one Nb atom adsorbed on O-covered TiN(111) (1 ML O at the positions of the next N plane), adsorbed without reacting with the surface by GGA-PBEsol (remark: the same calculation in r2SCAN+rVV10 missed its lab check; the program warned about an electronic state; an idealized termination) -> energy gain on adsorption of an isolated atom, E(slab) + E(free atom) − E(adatom/slab) 6.11 eV
Nb_1 on Rh(111), adsorbed without reacting with the surface by r²SCAN+rVV10 (remark: this method missed its lab check; the slab's magnetism may be an artefact) -> energy gain on adsorption of an isolated atom, E(slab) + E(free atom) − E(adatom/slab) 6.83 eV
Au/1T-SnS2 monolayer (single adatom), adsorbed without reacting with the surface by HSE06+D3(BJ)//r²SCAN+rVV10 (remark: the same calculation in r2SCAN+rVV10 missed its lab check; rests on an intact structure that is metastable against reacting with the surface) -> energy gain on adsorption of an isolated atom, E(slab) + E(free atom) − E(adatom/slab) 1.32 eV
single gold adatom on a bare RuAl(110) surface, adsorbed without reacting with the surface by GGA-PBEsol (remark: the same calculation in r2SCAN+rVV10 missed its lab check) -> energy gain on adsorption of an isolated atom, E(slab) + E(free atom) − E(adatom/slab) 3.62 eV
a single Fe adatom on α-cristobalite SiO2(101) with 2.4 OSiMe3 and 2.4 OH per nm², unreacted with the surface by r²SCAN+rVV10 (remark: this method missed its lab check; may include a change of the surface itself; an atom lies within the surface) -> energy gain on adsorption of an isolated atom, E(slab) + E(free atom) − E(adatom/slab) 0.74 eV
single zinc adatom on a bare InP(110) surface, adsorbed without reacting with the surface by rev-vdW-DF2 (remark: the same calculation in r2SCAN+rVV10 missed its lab check; the intact adatom is only metastable) -> energy gain on adsorption of an isolated atom, E(slab) + E(free atom) − E(adatom/slab) 0.75 eV